DFT results

(001) ThCr2Si2-type ScCo$_2$Si$_2$ surface
functional: the study of adsorption in the RPA (on RPBE's orbitals and structures)
RPA energy of atop CO relative to its most stable non-atop site: 0.30 eV

HfZrSb (I4/mmm), (001) surface, sites: 2
functional: the study of adsorption in the RPA (on RPBE's orbitals and structures)
RPA energy of atop CO relative to its most stable non-atop site: 0.04 eV

(001) La$_2$NiPt surface (Amm2)
functional: the study of adsorption in the RPA (on RPBE's orbitals and structures)
RPA energy of atop CO relative to its most stable non-atop site: 0.11 eV

LiZrPd6 (P4/mmm), (101) surface
functional: the study of adsorption in the RPA (on RPBE's orbitals and structures)
RPA energy of atop CO relative to its most stable non-atop site: 0.35 eV

(111) ZrPd$_3$ surface (Pm-3m), sites: 2
functional: the study of adsorption in the RPA (on RPBE's orbitals and structures)
RPA energy of atop CO relative to its most stable non-atop site: -0.04 eV

MgTa2Pd9 (I4/mmm), (001) surface
functional: the study of adsorption in the RPA (on RPBE's orbitals and structures)
RPA energy of atop CO relative to its most stable non-atop site: -0.34 eV

(001) Ca$_2$Pd$_3$Au$_4$ surface (Fmmm)
functional: the study of adsorption in the RPA (on RPBE's orbitals and structures)
RPA energy of atop CO relative to its most stable non-atop site: -0.30 eV

(001) Hf$_{11}$N$_{12}$ surface (P-1)
functional: the study of adsorption in the RPA (on RPBE's orbitals and structures)
RPA energy of atop CO relative to its most stable non-atop site: -0.39 eV

(100) Ru$_2$Be$_2$Ga surface (P4/mbm)
functional: the study of adsorption in the RPA (on RPBE's orbitals and structures)
RPA energy of atop CO relative to its most stable non-atop site: -0.18 eV

VNi2Ir (P4/mmm), (111) surface
functional: the study of adsorption in the RPA (on RPBE's orbitals and structures)
RPA energy of atop CO relative to its most stable non-atop site: -0.20 eV

La2Ni4CuGe3 (P-4m2), (001) surface
functional: the study of adsorption in the RPA (on RPBE's orbitals and structures)
RPA energy of atop CO relative to its most stable non-atop site: 0.20 eV

(001) LaIr$_2$GaSi surface (P4/nmm)
functional: the study of adsorption in the RPA (on RPBE's orbitals and structures)
RPA energy of atop CO relative to its most stable non-atop site: 0.14 eV